Relaxed structures from a DFT study of these cases:
- tricarbonyl(cycloheptatriene)molybdenum adsorbed on a full inhibitor layer of ethanol (bound by EtOH → C2H5O* + ½ H2; 6.7 per nm²) on bare TiN(100)
- the reaction Mo(cht)(CO)3 → Mo(cht)(CO)2* + CO* (and then CO leaves to the gas; Mo(cht)(CO)3 = tricarbonyl(cycloheptatriene)molybdenum) at a full inhibitor layer of ethanol (bound by EtOH → C2H5O* + ½ H2; 6.7 per nm²) on bare TiN(100)
- the reaction Mo(cht)(CO)3 → C10H7MoO3* + H* (by C-H scission, on the surface's metal atoms; Mo(cht)(CO)3 = tricarbonyl(cycloheptatriene)molybdenum) at a full inhibitor layer of ethanol (bound by EtOH → C2H5O* + ½ H2; 6.7 per nm²) on bare TiN(100)
- the reaction [C2H5O]* + Mo(cht)(CO)3 → [C2H5O]Mo(cht)(CO)2* + CO (Mo(cht)(CO)3 = tricarbonyl(cycloheptatriene)molybdenum) at a full inhibitor layer of ethanol (bound by EtOH → C2H5O* + ½ H2; 6.7 per nm²) on bare TiN(100)
- tricarbonyl(cycloheptatriene)molybdenum adsorbed on a full inhibitor layer of ethanol (bound by EtOH → C2H5O* + ½ H2; 6.7 per nm²), less one molecule per cell, on bare TiN(100)
- the reaction Mo(cht)(CO)3 → Mo(cht)(CO)2* + CO* (and then CO leaves to the gas; Mo(cht)(CO)3 = tricarbonyl(cycloheptatriene)molybdenum) at a full inhibitor layer of ethanol (bound by EtOH → C2H5O* + ½ H2; 6.7 per nm²), less one molecule per cell, on bare TiN(100)
- the reaction Mo(cht)(CO)3 → C10H7MoO3* + H* (by C-H scission, on the surface's metal atoms; Mo(cht)(CO)3 = tricarbonyl(cycloheptatriene)molybdenum) at a full inhibitor layer of ethanol (bound by EtOH → C2H5O* + ½ H2; 6.7 per nm²), less one molecule per cell, on bare TiN(100)
- the reaction [C2H5O]* + Mo(cht)(CO)3 → [C2H5O]Mo(cht)(CO)2* + CO (Mo(cht)(CO)3 = tricarbonyl(cycloheptatriene)molybdenum) at a full inhibitor layer of ethanol (bound by EtOH → C2H5O* + ½ H2; 6.7 per nm²), less one molecule per cell, on bare TiN(100)

They can include metastable forms and reference structures, such as a clean host or a free molecule. Learned potentials proposed many of the starting structures, and made any amorphous part.

A slab (C31H63MoN80O13Ti80), relaxed in r2SCAN+rVV10 with the first 80 atoms held:
268
Lattice="13.3585 0 0 0 13.3585 0 0 0 30" pbc="T T F"
N 0 0 6
N 6.679 0 6
Ti 4.676 0.668 6
Ti 11.355 0.668 6
N 2.672 1.336 6
N 9.351 1.336 6
Ti 0.668 2.004 6
Ti 7.347 2.004 6
N 5.343 2.672 6
N 12.023 2.672 6
Ti 3.34 3.34 6
Ti 10.019 3.34 6
N 1.336 4.008 6
N 8.015 4.008 6
Ti 6.011 4.676 6
Ti 12.691 4.676 6
N 4.008 5.343 6
N 10.687 5.343 6
Ti 2.004 6.011 6
Ti 8.683 6.011 6
N 0 6.679 6
N 6.679 6.679 6
Ti 4.676 7.347 6
Ti 11.355 7.347 6
N 2.672 8.015 6
N 9.351 8.015 6
Ti 0.668 8.683 6
Ti 7.347 8.683 6
N 5.343 9.351 6
N 12.023 9.351 6
Ti 3.34 10.019 6
Ti 10.019 10.019 6
N 1.336 10.687 6
N 8.015 10.687 6
Ti 6.011 11.355 6
Ti 12.691 11.355 6
N 4.008 12.023 6
N 10.687 12.023 6
Ti 2.004 12.691 6
Ti 8.683 12.691 6
Ti 0 0 8.112
Ti 6.679 0 8.112
N 4.676 0.668 8.112
N 11.355 0.668 8.112
Ti 2.672 1.336 8.112
Ti 9.351 1.336 8.112
N 0.668 2.004 8.112
N 7.347 2.004 8.112
Ti 5.343 2.672 8.112
Ti 12.023 2.672 8.112
N 3.34 3.34 8.112
N 10.019 3.34 8.112
Ti 1.336 4.008 8.112
Ti 8.015 4.008 8.112
N 6.011 4.676 8.112
N 12.691 4.676 8.112
Ti 4.008 5.343 8.112
Ti 10.687 5.343 8.112
N 2.004 6.011 8.112
N 8.683 6.011 8.112
Ti 0 6.679 8.112
Ti 6.679 6.679 8.112
N 4.676 7.347 8.112
N 11.355 7.347 8.112
Ti 2.672 8.015 8.112
Ti 9.351 8.015 8.112
N 0.668 8.683 8.112
N 7.347 8.683 8.112
Ti 5.343 9.351 8.112
Ti 12.023 9.351 8.112
N 3.34 10.019 8.112
N 10.019 10.019 8.112
Ti 1.336 10.687 8.112
Ti 8.015 10.687 8.112
N 6.011 11.355 8.112
N 12.691 11.355 8.112
Ti 4.008 12.023 8.112
Ti 10.687 12.023 8.112
N 2.004 12.691 8.112
N 8.683 12.691 8.112
Ti 4.675 0.638 10.222
Ti 11.362 0.71 10.22
N 9.35 1.332 10.245
Ti 0.672 2.006 10.224
Ti 7.354 2.008 10.229
N 5.346 2.673 10.246
Ti 3.339 3.334 10.227
Ti 10.022 3.365 10.225
N 1.333 4.022 10.237
Ti 12.653 4.64 10.22
Ti 6.017 4.711 10.222
Ti 2.042 6.039 10.219
Ti 8.676 5.977 10.226
N 0.003 6.668 10.235
Ti 4.666 7.319 10.222
Ti 11.353 7.363 10.219
N 9.346 8.005 10.235
Ti 0.668 8.685 10.22
Ti 7.347 8.682 10.222
N 5.343 9.35 10.245
Ti 3.335 10.011 10.222
Ti 10.02 10.02 10.22
N 1.339 10.7 10.234
Ti 12.682 11.316 10.217
Ti 6.016 11.384 10.221
N 10.684 12.033 10.238
Ti 2.04 12.723 10.214
Ti 8.646 12.656 10.211
N 0.003 13.349 10.239
N 6.678 0.005 10.263
N 2.677 1.343 10.259
N 12.021 2.67 10.269
N 8.013 4.002 10.263
N 4.01 5.337 10.267
N 10.684 5.352 10.265
N 6.681 6.684 10.263
N 2.674 8.022 10.257
N 12.022 9.347 10.252
N 8.011 10.677 10.256
N 4.01 12.017 10.266
Ti 13.351 0.018 12.213
Ti 9.361 1.332 12.219
Ti 5.343 2.668 12.213
Ti 1.331 3.994 12.218
Ti 13.354 6.704 12.202
Ti 9.362 8.027 12.215
Ti 5.34 9.35 12.211
Ti 1.328 10.681 12.212
Ti 10.693 12.007 12.213
N 4.675 0.68 12.311
N 0.665 2.004 12.302
N 7.35 1.999 12.301
N 3.338 3.335 12.31
N 10.027 3.324 12.313
N 6.017 4.664 12.311
N 12.699 4.679 12.318
N 1.987 6.018 12.329
N 8.68 6.018 12.299
N 4.669 7.364 12.309
N 11.364 7.367 12.303
N 0.661 8.688 12.307
N 7.346 8.688 12.305
N 3.335 10.012 12.307
N 10.031 10.015 12.308
N 6.015 11.335 12.305
N 12.695 11.367 12.343
N 1.987 12.693 12.323
N 8.699 12.687 12.322
N 11.351 0.653 12.354
Ti 10.707 5.337 12.522
Ti 3.994 12.029 12.548
Ti 2.671 1.343 12.573
Ti 12.023 2.662 12.587
Ti 8.009 4.004 12.574
Ti 3.991 5.352 12.551
Ti 6.694 6.678 12.563
Ti 2.671 8.032 12.575
Ti 12.023 9.355 12.59
Ti 8.009 10.663 12.571
Ti 6.701 13.348 12.558
O 10.69 5.546 14.344
O 6.682 0.098 14.365
O 2.586 1.353 14.38
O 12.09 2.654 14.43
O 8.057 3.884 14.372
O 4.013 5.21 14.366
O 6.674 6.814 14.366
O 2.564 8.044 14.395
O 12.125 9.422 14.407
O 8.138 10.646 14.372
O 4.003 11.87 14.358
H 0.302 4.87 14.692
H 10.211 7.522 14.695
H 1.273 3.37 14.914
H 4.293 9.912 14.878
H 4.268 3.276 14.981
H 6.369 8.737 14.994
H 9.999 11.226 15.014
H 6.236 1.942 15.126
H 5.691 4.348 15.147
H 8.97 6.316 15.139
C 10.048 6.514 15.131
H 0.644 9.867 15.109
H 4.922 0.747 15.15
H 8.54 2.087 15.233
H 2.073 6.241 15.196
H 0.755 7.442 15.155
H 12.81 11.177 15.223
C 5.998 0.881 15.308
H 9.785 3.344 15.306
C 0.504 4.022 15.348
C 4.599 4.293 15.252
C 1.837 7.3 15.337
H 5.029 7.593 15.282
C 6.122 7.706 15.297
C 12.944 10.091 15.334
C 4.51 10.923 15.261
H 5.601 11.043 15.322
C 8.94 11.295 15.325
H 0.895 0.908 15.436
C 8.707 3.165 15.386
H 8.658 12.35 15.354
H 2.136 12.998 15.393
C 1.98 0.721 15.475
C 12.571 3.259 15.569
H 11.809 3.925 15.992
H 12.819 2.418 16.297
H 0.896 4.412 16.289
C 10.624 6.497 16.531
H 11.702 6.669 16.493
H 2.783 10.935 16.554
C 3.864 11.076 16.625
C 6.4 0.498 16.719
C 8.188 3.586 16.748
C 4.191 4.585 16.684
C 6.676 7.453 16.686
C 2.184 7.726 16.75
H 7.746 7.657 16.718
H 9.091 9.607 16.655
C 12.607 9.667 16.748
C 8.771 10.651 16.685
H 3.654 1.139 16.752
C 2.57 1.25 16.769
H 3.106 4.534 16.793
H 7.464 0.666 16.88
H 2.338 2.309 16.894
H 7.126 3.353 16.851
H 8.313 4.663 16.879
H 3.253 7.594 16.927
H 12.753 8.594 16.869
H 1.933 8.772 16.921
H 6.193 12.8 16.897
O 9.787 0.442 16.956
H 10.441 5.52 16.982
H 4.516 5.582 16.982
H 6.516 6.414 16.978
H 11.565 9.901 16.97
H 7.721 10.68 16.986
H 4.052 12.069 17.036
H 10.173 7.267 17.161
H 4.262 10.33 17.318
C 10.626 1.084 17.449
H 4.639 3.854 17.364
H 6.184 8.102 17.416
H 9.362 11.183 17.432
H 5.842 1.087 17.451
H 8.736 3.068 17.538
H 1.638 7.117 17.477
H 13.239 10.193 17.463
H 2.182 0.705 17.628
O 0.008 12.683 17.608
C 12.938 0.394 17.756
Mo 12.089 2.094 18.178
H 13.119 5.032 18.178
H 1.543 3.591 18.772
C 12.899 4.241 18.891
H 10.886 4.954 18.88
C 0.579 3.396 19.225
C 11.516 4.149 19.237
C 10.839 3.085 19.869
H 9.76 3.189 19.916
C 12.711 1.467 20.224
C 11.359 1.845 20.318
H 1.443 1.834 20.376
C 0.524 2.42 20.374
H 12.918 0.43 20.464
H 10.627 1.093 20.588
H 0.477 2.95 21.335
